IrO₂, 2D sheet by r2SCAN meta-GGA => lowest Γ-point phonon frequency excluding acoustic modes (imaginary reported as negative) 422.4 cm-1